DFT results

Crystal & Case & Method & Remark & Result \\
\hline
a-In$_{2}$O$_{3}$ & O atom (bonded to 4 In; 3.21 Å from the defect) at interstitial H (charge -1; as H on metal; nearest metals In at 1.9 Å, In at 2.0 Å, In at 2.9 Å, In at 3.3 Å and In at 3.4 Å) & LAK on r2SCAN geometries & such values missed their lab check; a learned potential made the glass; the structure isn't a minimum in HSE06; usually not the lowest form at this charge & quadrupole coupling C_Q of ¹⁷O -2.26 MHz \\
amorphous oxide of In and Zn in the atomic ratio 5:1 & O atom (bonded to 3 In and 1 Zn; 3.84 Å from the defect) at interstitial H (charge -1; as a hydroxyl; nearest metals Zn at 2.2 Å, In at 2.3 Å, In at 2.6 Å, In at 2.8 Å and In at 3.4 Å) & LAK on r2SCAN geometries & such values missed their lab check; a learned potential made the glass; it may ionize in a larger cell; metals trap two of the electrons, and in HSE06 such forms are almost never as stable as charge +1 & quadrupole coupling C_Q of ¹⁷O -2.60 MHz \\
amorphous Ga-Zn oxide (Ga:Zn = 5:1) & O atom (bonded to 1 Ga and 2 Zn at 1.82 to 1.91 Å), defect-free, quenched sample 5 & r2SCAN with semicore states & such values missed their lab check; a learned potential made the glass & quadrupole coupling C_Q of ¹⁷O 5.01 MHz \\
amorphous indium gallium zinc oxide with an atomic ratio of In:Ga:Zn = 2:1:3 & O atom (bonded to 2 In and 2 Zn at 1.91 to 2.19 Å), defect-free, melt-quenched sample 5 & r2SCAN with semicore states & such values missed their lab check; a learned potential made the glass & quadrupole coupling C_Q of ¹⁷O -2.91 MHz \\
amorphous In-Ga-Zn oxide (In:Ga:Zn = 1:2:1) & O atom (bonded to 2 Ga and 1 Zn; to 3 Ga and 1 Zn without the defect; 2.82 Å from the defect) at an O vacancy (charge 0; the missing O was bonded to 1 In and 2 Ga; nearest metals Ga at 1.5 Å, Ga at 1.6 Å, In at 2.3 Å, Zn at 2.9 Å and Zn at 2.9 Å) & HSE06 on r2SCAN geometries & such values missed their lab check; a learned potential made the glass & quadrupole coupling C_Q of ¹⁷O 3.90 MHz \\
amorphous Ga-Zn oxide (Ga:Zn = 1:1) & O atom (bonded to 2 Ga and 1 Zn; 3.41 Å from the defect) at interstitial H (charge +1; as a hydroxyl; nearest metals Ga at 2.4 Å, Zn at 2.6 Å, Zn at 2.9 Å, Ga at 3.2 Å and Zn at 3.2 Å) & r2SCAN meta-GGA & such values missed their lab check; a learned potential made the glass; includes a lasting rearrangement of the glass & quadrupole coupling C_Q of ¹⁷O 5.48 MHz; field-gradient asymmetry η 0.53 \\
amorphous oxide of In and Ga in the atomic ratio 1:5 & O atom (bonded to 3 Ga; 3.11 Å from the defect) at interstitial H (charge -1; as a hydroxyl; nearest metals Ga at 2.3 Å, Ga at 2.6 Å, In at 2.7 Å, Ga at 2.8 Å and Ga at 3.1 Å) & HSE06 on r2SCAN geometries & such values missed their lab check; a learned potential made the glass; metals trap two of the electrons, and in HSE06 such forms are almost never as stable as charge +1 & quadrupole coupling C_Q of ¹⁷O -5.73 MHz \\
amorphous indium gallium zinc oxide with an atomic ratio of In:Ga:Zn = 4:2:3 & O atom (bonded to 2 Ga and 2 Zn; 3.05 Å from the defect) at an O vacancy holding one H (charge -1; as H on metal; the missing O was bonded to 2 In and 2 Zn; nearest metals In at 1.7 Å, In at 2.1 Å, Zn at 2.3 Å, Zn at 2.3 Å and In at 3.2 Å) & r2SCAN meta-GGA & such values missed their lab check; a learned potential made the glass; metals trap two of the electrons, and in HSE06 such forms are almost never as stable as charge +1; the sign means little, as η is near 1 & quadrupole coupling C_Q of ¹⁷O -2.75 MHz; field-gradient asymmetry η 0.99 \\
amorphous indium gallium zinc oxide with an atomic ratio of In:Ga:Zn = 2:3:1 & O atom (bonded to 2 Ga and 1 Zn; 2.01 Å from the defect) at interstitial H (charge +1; as a hydroxyl; nearest metals Zn at 2.3 Å, Ga at 2.6 Å, In at 2.6 Å, In at 2.7 Å and Ga at 2.9 Å) & LAK on r2SCAN geometries & such values missed their lab check; a learned potential made the glass & quadrupole coupling C_Q of ¹⁷O -4.52 MHz \\
amorphous oxide of In and Ga in the atomic ratio 3:1 & O atom (bonded to 2 In and 1 Ga at 1.86 to 2.20 Å), defect-free, melt-quenched sample 7 & r2SCAN with semicore states & such values missed their lab check; a learned potential made the glass & quadrupole coupling C_Q of ¹⁷O 5.47 MHz \\
amorphous oxide of In and Ga in the atomic ratio 2:1 & O atom (bonded to 2 In and 1 Ga; 2.67 Å from the defect) at an O vacancy (charge 0; the missing O was bonded to 2 In and 2 Ga; nearest metals Ga at 1.6 Å, Ga at 1.7 Å, In at 2.6 Å, In at 2.8 Å and Ga at 3.4 Å) & r2SCAN meta-GGA & such values missed their lab check; a learned potential made the glass; includes a lasting rearrangement of the glass & quadrupole coupling C_Q of ¹⁷O 4.96 MHz; field-gradient asymmetry η 0.81 \\
amorphous indium gallium zinc oxide with an atomic ratio of In:Ga:Zn = 3:1:1 & O atom (bonded to 2 In and 1 Zn; 1.93 Å from the defect) at an O vacancy holding two H (charge +2; as one H on metal and a hydroxyl; the missing O was bonded to 2 In and 1 Ga; nearest metals Ga at 1.7 Å, In at 2.3 Å, In at 2.9 Å, In at 3.3 Å and Zn at 3.4 Å) & LAK on r2SCAN geometries & such values missed their lab check; a learned potential made the glass; includes a lasting rearrangement of the glass & quadrupole coupling C_Q of ¹⁷O -4.57 MHz \\
amorphous In-Ga-Zn oxide (In:Ga:Zn = 1:1:4) & O atom (bonded to 2 In and 2 Zn at 1.92 to 2.20 Å), defect-free, quenched sample 6 & r2SCAN with semicore states & such values missed their lab check; a learned potential made the glass & quadrupole coupling C_Q of ¹⁷O 1.21 MHz \\
amorphous indium gallium zinc oxide with an atomic ratio of In:Ga:Zn = 1:4:1 & O atom (bonded to 1 Ga and 2 Zn; 3.02 Å from the defect) at an O vacancy (charge +2; the missing O was bonded to 1 In, 1 Ga and 1 Zn; nearest metals Ga at 2.4 Å, Zn at 2.6 Å, In at 2.6 Å, Ga at 2.8 Å and Ga at 2.9 Å) & r2SCAN meta-GGA & such values missed their lab check; a learned potential made the glass; the sign means little, as η is near 1 & quadrupole coupling C_Q of ¹⁷O -4.74 MHz; field-gradient asymmetry η 0.99 \\
amorphous oxide of In and Zn in the atomic ratio 2:1 & O atom (bonded to 4 Zn; 2.98 Å from the defect) at an O vacancy with one H 4.4 Å away (charge -1; as H on metal; the missing O was bonded to 2 In and 2 Zn; the metals nearest to the vacant site are In at 1.8 Å, In at 2.0 Å, Zn at 2.2 Å, Zn at 3.2 Å and In at 3.5 Å) & LAK on r2SCAN geometries & such values missed their lab check; a learned potential made the glass; the structure isn't a minimum in HSE06; it may ionize in a larger cell; metals trap two of the electrons, and in HSE06 such forms are almost never as stable as charge +1 & quadrupole coupling C_Q of ¹⁷O -1.12 MHz \\
amorphous indium gallium zinc oxide with an atomic ratio of In:Ga:Zn = 1:3:2 & O atom (bonded to 2 Ga and 1 Zn; 2.77 Å from the defect) at an O vacancy holding one H (charge -1; as H on metal; the missing O was bonded to 2 Ga and 1 Zn; nearest metals Ga at 1.5 Å, Ga at 1.6 Å, Zn at 2.0 Å, Ga at 3.5 Å and Zn at 3.5 Å) & LAK on r2SCAN geometries & such values missed their lab check; a learned potential made the glass; metals trap two of the electrons, and in HSE06 such forms are almost never as stable as charge +1 & quadrupole coupling C_Q of ¹⁷O 4.06 MHz \\
amorphous oxide of Ga and Zn in the atomic ratio 1:2 & O atom (bonded to 2 Ga and 1 Zn; 2.78 Å from the defect) at interstitial H (charge -1; as H on metal; nearest metals Ga at 1.6 Å, Zn at 1.7 Å, Zn at 2.8 Å, Ga at 3.1 Å and Zn at 3.4 Å) & r2SCAN meta-GGA & such values missed their lab check; a learned potential made the glass; usually not the lowest form at this charge; includes a lasting rearrangement of the glass & quadrupole coupling C_Q of ¹⁷O 5.08 MHz; field-gradient asymmetry η 0.33 \\
amorphous indium gallium zinc oxide with an atomic ratio of In:Ga:Zn = 1:3:6 & O atom (bonded to 1 In, 1 Ga and 1 Zn; 2.54 Å from the defect) at interstitial H (charge -1; as H on metal; nearest metals Zn at 1.6 Å, In at 2.2 Å, Zn at 2.6 Å, Ga at 2.7 Å and Ga at 3.1 Å) & r2SCAN meta-GGA & such values missed their lab check; a learned potential made the glass; usually not the lowest form at this charge; includes a lasting rearrangement of the glass & quadrupole coupling C_Q of ¹⁷O 5.53 MHz; field-gradient asymmetry η 0.73 \\
amorphous In-Ga-Zn oxide (In:Ga:Zn = 3:1:2) & O atom (neighbours Zn at 1.98 Å (which has 4 O), Ga at 2.01 Å (5 O), In at 2.14 Å (5 O), In at 2.37 Å (4 O); 2.31 Å from the defect) at an O vacancy with one H 4.0 Å away (charge -1; as H on metal; the missing O was bonded to 2 In and 2 Zn; the metals nearest to the vacant site are In at 1.3 Å, In at 1.7 Å, In at 2.8 Å, Zn at 3.8 Å and Ga at 3.8 Å) & r2SCAN meta-GGA & such values missed their lab check; a learned potential made the glass; metals trap two of the electrons, and in HSE06 such forms are almost never as stable as charge +1 & quadrupole coupling C_Q of ¹⁷O -2.13 MHz; field-gradient asymmetry η 0.42 \\
amorphous In-Ga-Zn oxide (In:Ga:Zn = 5:1:3) & O atom (bonded to 3 In and 1 Zn at 2.04 to 2.21 Å), defect-free, quenched sample 6 & r2SCAN with semicore states & such values missed their lab check; a learned potential made the glass & quadrupole coupling C_Q of ¹⁷O 1.86 MHz \\
amorphous oxide of In and Zn in the atomic ratio 1:2 & O atom (bonded to 1 In and 3 Zn; 3.99 Å from the defect) at an O vacancy holding two H (charge +2; as one H on metal and a hydroxyl; the missing O was bonded to 2 In and 2 Zn; nearest metals In at 2.1 Å, Zn at 2.1 Å, Zn at 2.4 Å, In at 2.8 Å and Zn at 3.0 Å) & LAK on r2SCAN geometries & such values missed their lab check; a learned potential made the glass & quadrupole coupling C_Q of ¹⁷O -2.02 MHz \\
amorphous indium gallium zinc oxide with an atomic ratio of In:Ga:Zn = 4:1:1 & O atom (bonded to 2 In and 1 Ga at 1.84 to 2.09 Å), defect-free, melt-quenched sample 7 & r2SCAN with semicore states & such values missed their lab check; a learned potential made the glass & quadrupole coupling C_Q of ¹⁷O 5.60 MHz \\
amorphous oxide of Ga and Zn in the atomic ratio 2:1 & O atom (bonded to 2 Ga and 1 Zn at 1.81 to 2.04 Å), defect-free, melt-quenched sample 7 & r2SCAN with semicore states & such values missed their lab check; a learned potential made the glass & quadrupole coupling C_Q of ¹⁷O 5.53 MHz \\
amorphous indium gallium zinc oxide with an atomic ratio of In:Ga:Zn = 5:1:6 & O atom (bonded to 3 In and 1 Zn; 3.24 Å from the defect) at interstitial H (charge +1; as a hydroxyl; nearest metals In at 2.6 Å, In at 2.6 Å, Zn at 2.7 Å, Zn at 2.7 Å and In at 3.0 Å) & LAK on r2SCAN geometries & such values missed their lab check; a learned potential made the glass & quadrupole coupling C_Q of ¹⁷O 2.68 MHz \\
amorphous Ga2O3 & O atom (bonded to 3 Ga at 1.85 to 2.09 Å), defect-free, quenched sample 6 & LAK on r2SCAN geometries & such values missed their lab check; a learned potential made the glass & quadrupole coupling C_Q of ¹⁷O 5.50 MHz \\
amorphous InGaZnO4 of low density (5.24 g/cm³) & O atom (bonded to 1 In and 2 Ga; to 1 In, 2 Ga and 1 Zn without the defect; 2.42 Å from the defect) at an O vacancy (charge +2; the missing O was bonded to 1 In, 1 Ga and 1 Zn; nearest metals Ga at 2.4 Å, In at 2.5 Å, Zn at 2.6 Å, Ga at 2.8 Å and Zn at 3.3 Å) & LAK on r2SCAN geometries & such values missed their lab check; a learned potential made the glass & quadrupole coupling C_Q of ¹⁷O 4.43 MHz \\
amorphous oxide of In and Ga in the atomic ratio 1:2 & O atom (bonded to 3 In and 1 Ga; 3.40 Å from the defect) at interstitial H (charge +1; as a hydroxyl; nearest metals Ga at 2.3 Å, In at 2.6 Å, In at 2.6 Å, Ga at 2.7 Å and Ga at 2.7 Å) & LAK on r2SCAN geometries & such values missed their lab check; a learned potential made the glass & quadrupole coupling C_Q of ¹⁷O 1.81 MHz \\
amorphous oxide of In and Ga in the atomic ratio 1:1 & O atom (bonded to 2 In and 2 Ga; 3.42 Å from the defect) at interstitial H (charge +1; as a hydroxyl; nearest metals In at 2.4 Å, Ga at 2.4 Å, Ga at 2.5 Å, In at 2.6 Å and In at 3.8 Å) & r2SCAN meta-GGA & such values missed their lab check; a learned potential made the glass & quadrupole coupling C_Q of ¹⁷O 3.42 MHz; field-gradient asymmetry η 0.56 \\
amorphous Ga-Zn oxide (Ga:Zn = 1:5) & O atom (bonded to 4 Zn; 3.08 Å from the defect) at an O vacancy (charge 0; the missing O was bonded to 4 Zn; nearest metals Zn at 1.5 Å, Zn at 1.7 Å, Zn at 2.4 Å, Zn at 2.9 Å and Zn at 3.0 Å) & r2SCAN meta-GGA & such values missed their lab check; a learned potential made the glass; includes a lasting rearrangement of the glass & quadrupole coupling C_Q of ¹⁷O -2.12 MHz; field-gradient asymmetry η 0.73 \\
amorphous indium gallium zinc oxide with an atomic ratio of In:Ga:Zn = 10:1:1 & O atom (bonded to 2 In and 1 Zn; 3.93 Å from the defect) at an O vacancy holding one H (charge -1; as H on metal; the missing O was bonded to 4 In; nearest metals In at 2.0 Å, In at 2.5 Å, In at 2.5 Å, Ga at 2.7 Å and In at 3.2 Å) & LAK on r2SCAN geometries & such values missed their lab check; a learned potential made the glass; it may ionize in a larger cell; metals trap two of the electrons, and in HSE06 such forms are almost never as stable as charge +1; includes a lasting rearrangement of the glass & quadrupole coupling C_Q of ¹⁷O 2.55 MHz \\
amorphous In-Ga-Zn oxide (In:Ga:Zn = 3:2:1) & O atom (of a hydroxyl; neighbours Ga at 1.92 Å (which has 5 O), In at 2.21 Å (6 O); H at 0.968 Å; 0.97 Å from the defect) at interstitial H (charge -1; as a hydroxyl; nearest metals Ga at 2.4 Å, In at 2.8 Å, Zn at 2.9 Å, Zn at 3.0 Å and Ga at 3.6 Å) & HSE06 on r2SCAN geometries & such values missed their lab check; a learned potential made the glass; it may ionize in a larger cell; metals trap two of the electrons, and in HSE06 such forms are almost never as stable as charge +1; includes a lasting rearrangement of the glass; the sign means little, as η is near 1 & quadrupole coupling C_Q of ¹⁷O 7.15 MHz; field-gradient asymmetry η 0.84 \\
amorphous In-Zn oxide (In:Zn = 1:5) & O atom (of a hydroxyl; neighbours Zn at 1.99 Å (which has 5 O), Zn at 2.03 Å (4 O), Zn at 2.15 Å (5 O); H at 0.967 Å; 0.97 Å from the defect) at interstitial H (charge +1; as a hydroxyl; nearest metals Zn at 2.2 Å, Zn at 2.3 Å, Zn at 2.5 Å, Zn at 2.8 Å and Zn at 2.9 Å) & r2SCAN meta-GGA & such values missed their lab check; a learned potential made the glass & quadrupole coupling C_Q of ¹⁷O -7.12 MHz; field-gradient asymmetry η 0.15 \\